Computed values

trigonal Ta<sub>2</sub>HfNbCo<sub>6</sub>Ge<sub>2</sub> (space group P3m1, No. 156); MACE-MPA-0 (machine-learned potential) (remark: without LO-TO splitting); highest zone-center phonon frequency: 319 cm⁻¹
anatase titanium dioxide; DFT (PBE); energy relative to the Pbca structure: -14.96 meV/atom
trigonal TaNbC (space group P-3m1, No. 164), -1.5% biaxial strain parallel to (11-20); DFT (PBE); strain normal to the (11-20) plane: 1.040 %
WSSe, sheet; PW91; calculated band gap: 0.0 eV
trigonal Ga<sub>2</sub>SeS (space group P-3m1, No. 164); GW (G0W0 from PBE); calculated band gap: 2.1 eV
rhombohedral Ga<sub>3</sub>B<sub>2</sub>P<sub>3</sub>Sb<sub>2</sub> (space group R3m, No. 160), under 4 GPa; revPBE; density of states within about 0.2 eV of the Fermi level: 0.107 states/eV per atom
BP (boron phosphide), sheet; DFT (PBE); ionization potential: 5.1 eV
hexagonal WMoS<sub>4</sub> (space group P-6m2, No. 187); r2SCAN+rVV10 (remark: doubtful: two programs disagree under rev-vdW-DF2); hole mass (harmonic mean over directions): 0.706 m_e